Simulation summary

r2SCAN-D4//PBE0-D3(BJ) gives the gas-phase reaction Co(iPr-amd)2 + NH3 → Co(NH2)(iPr-amd) + HiPr-amd (iPr-amd: N,N'-diisopropylacetamidinato) (remark: not checked against measurements; the saddle lies below the separated products; the reactants first form a complex; the barrier from the reactants' complex may be much higher) an apparent enthalpy barrier of the single step at 298 K, relative to infinitely separated reactants of -23.6 kJ/mol.
PBE0-D3(BJ)//ωB97X-D3(BJ) gives the protolysis reaction NbCl5(g) + (CH3)3CNH2(g) → Nb((CH3)3CNH)Cl4(g) + HCl(g) (remark: the same calculation in ωB97M-V missed its lab check on activation energies) a 298 K activation enthalpy for the singlet channel measured from the separated-reactant asymptote of 24.6 kJ/mol.
PW6B95-D3(BJ)//ωB97X-D3(BJ) gives the gas-phase insertion reaction of SiCl2 with SiH3N(CH3)2 giving CH3N(CH3)SiH2SiHCl2 (remark: the same calculation in ωB97M-V missed its lab check on activation energies) a 298 K activation enthalpy for the singlet channel measured from the separated-reactant asymptote of 20.4 kJ/mol.
r2SCAN-D4//ωB97X-D3(BJ) gives the formation of OsO2(CH3O)(OH) from OsO4 and CH4 via gas-phase addition (remark: not checked against measurements) a 298 K activation enthalpy for the singlet channel measured from the separated-reactant asymptote of 165.3 kJ/mol.
r2SCAN-D4//PBE0-D3(BJ) predicts that the gas-phase reaction SiMe3(iPr) → SiHMe3 + propene (remark: not checked against measurements) has an enthalpy of activation at 298 K (one step) of 355.6 kJ/mol.
ωB97M-V//ωB97X-D3(BJ) predicts that the gas-phase protolysis MoO2Br2 + (CH3)2NNH2 → MoO2(CH3N(CH3)NH)Br + HBr (remark: this method missed its lab check on activation energies) has a 298 K activation enthalpy for the singlet channel measured from the separated-reactant asymptote of 5.5 kJ/mol.
PBE0-D3(BJ) gives the gas-phase reaction Mo(NEt2)4 → MoH(NEt2)3 + EtN=CHMe (remark: not checked against measurements; the saddle lies below the separated products; the products need a change of spin) an enthalpy of activation at 298 K (one step) of 112.9 kJ/mol and a S_TS − S_reactants at 298 K and 1 bar, single step of -11 J/(mol K).
PBE0-D3(BJ)//ωB97X-D3(BJ) gives the homogeneous gas-phase protolytic reaction between AlF3 and H2O2 producing Al(OOH)F2 and HF (remark: the same calculation in ωB97M-V missed its lab check on activation energies; the saddle lies below the separated products) a 298 K activation enthalpy for the singlet channel measured from the separated-reactant asymptote of -3.4 kJ/mol.